First-principles data

According to r2SCAN+rVV10, AgCuSb2Se4 in C2 has an average Ag Bader charge of 0.33 e, an average Cu Bader charge of 0.43 e, an average Sb Bader charge of 0.97 e and an average Se Bader charge of -0.67 e.
At the DFT-r2SCAN level, RaCaGdBiO6 in C2/c shows an average Ra Bader charge of 1.60 e, an average Ca Bader charge of 1.64 e, an average Gd Bader charge of 2.13 e, an average Bi Bader charge of 2.57 e and an average O Bader charge of -1.32 e.
At the r2SCAN+rVV10 level, RbNaTl2Cl8 in I-4 shows an average Rb Bader charge of 0.86 e, an average Na Bader charge of 0.91 e, an average Tl Bader charge of 1.37 e and an average Cl Bader charge of -0.56 e.
At the DFT-r2SCAN level, YZn11Al in C2/m shows an average Y Bader charge of 1.60 e, an average Zn Bader charge of -0.23 e and an average Al Bader charge of 0.94 e.
At the DFT-r2SCAN level, Ca2SnS4 in Pbam shows an average Ca Bader charge of 1.53 e, an average Sn Bader charge of 1.71 e and an average S Bader charge of -1.19 e.
At the DFT-r2SCAN level, CaY5Zn6 in Cmmm shows an average Ca Bader charge of 1.30 e, an average Y Bader charge of 1.49 e and an average Zn Bader charge of -1.45 e.
At the r2SCAN+rVV10 level, C5H4BF3N2O3 in Pca2_1 shows an average C Bader charge of 0.29 e, an average H Bader charge of 0.19 e, an average B Bader charge of 2.50 e, an average O Bader charge of -0.59 e, an average N Bader charge of -0.18 e and an average F Bader charge of -0.86 e.
According to DFT-r2SCAN, MgRh2PdC in P4/mmm has an average Mg Bader charge of 1.62 e, an average Rh Bader charge of -0.29 e, an average Pd Bader charge of -0.31 e and an average C Bader charge of -0.73 e.
At the DFT-r2SCAN level, Pd9InAl2 in P4/mmm shows an average Pd Bader charge of -0.48 e, an average In Bader charge of 0.84 e and an average Al Bader charge of 1.76 e.
At the DFT-r2SCAN level, RaCdAs2O7 in P-1 shows an average Ra Bader charge of 1.73 e, an average Cd Bader charge of 1.41 e, an average As Bader charge of 2.80 e and an average O Bader charge of -1.25 e.
At the r2SCAN+rVV10 level, ZnSnSb2 in P-4m2 shows an average Zn Bader charge of 0.32 e, an average Sn Bader charge of 0.37 e and an average Sb Bader charge of -0.34 e.
At the DFT-r2SCAN level, La2B8O15 in P2/c shows an average La Bader charge of 2.27 e, an average B Bader charge of 2.44 e and an average O Bader charge of -1.60 e.
According to DFT-r2SCAN, Ni4As in I4/m has an average Ni Bader charge of 0.04 e and an average As Bader charge of -0.18 e.
According to r2SCAN+rVV10, CsSb2Br7 in P-1 has an average Cs Bader charge of 0.87 e, an average Sb Bader charge of 1.42 e and an average Br Bader charge of -0.53 e.
At the r2SCAN+U level, CaEuFeNbO6 in F-43m shows an average Ca Bader charge of 1.66 e, an average Eu Bader charge of 1.74 e, an average Fe Bader charge of 1.92 e, an average Nb Bader charge of 2.82 e and an average O Bader charge of -1.36 e.
According to DFT-r2SCAN, ZrTa2Ga2 in P4/mbm has an average Zr Bader charge of 1.23 e, an average Ta Bader charge of 0.49 e and an average Ga Bader charge of -1.10 e.